Compound  Symmetry  System  Method  Remark  Result
V$_2$W$_5$C$_2$N$_5$  P3m1, #156  Ti incorporated on the W sublattice (site 3 of 5), 20% Ti doping  AM05  -  density of states within about 0.4 eV of the Fermi level 0.440 states/eV per atom
tantalum tungsten sulfide (TaW$_2$S$_6$)  Cm, #8  -  optB88-vdW  -  density of states within about 0.4 eV of the Fermi level 0.291 states/eV per atom
Mg$_3$Ni$_2$Ga intermetallic  Fd$\bar{3}$m, #227  Zn incorporated on the Ga sublattice, substituted fraction x = 1/4  DFT-LDA  -  density of states within about 0.4 eV of the Fermi level 0.479 states/eV per atom
palladium gold tin antimonide (PdAu$_2$Sn$_2$Sb$_2$)  C2/m, #12  (010) face, 10.6 Å thick film  r2SCAN meta-GGA  -  computed band gap 0.00 eV
Ag$_4$Cu intermetallic  I4/mmm, #139  neutral missing Ag atom (next to 8 Ag and 4 Cu), supercell of 25 atoms, under copper-rich conditions  r²SCAN+SOC  -  defect formation energy 1.09 eV
titanium tantalum carbide (Ti$_3$TaC$_2$)  P6$_3$/mmc, #194  N incorporated on the C sublattice, substituted fraction x = 1/16  r²SCAN+SOC  doubtful: it includes the strain energy of another functional's geometry  substitution energy -2.18 eV
Cs$_2$CO$_3$  P2$_1$/c, #14  -  DFT-LDA  -  computed widest gap near the Fermi level 3.197 eV; computed gap between filled and empty levels 3.197 eV
Mo$_{12}$CoIr$_3$ intermetallic  Fm$\bar{3}$, #202  -  PBEsol+DMFT  -  largest lasting moment of a d shell in the paramagnet 0.609 μB; largest instantaneous moment of a d shell 1.769 μB; mass enhancement of the quasiparticles 1.220